Calculated properties

[rev-vdW-DF2] reaction Rh(hfac)* + O* → Rh* + CF3C(O)2CHC(CF3)O* on Rh(111), hfac: hexafluoroacetylacetonate (remark: the saddle is only one stage's, and another may be higher; DFT didn't follow the whole path): Rh-O distance in the transition state (breaking bond) = 2.10 Å, C-O distance in the transition state (forming bond) = 1.81 Å, magnitude of the transition state's imaginary frequency (rigid slab) = 298 cm-1, net Bader charge on the adsorbate in the transition state = -0.89 e, zero-point correction to the forward barrier = -0.02 eV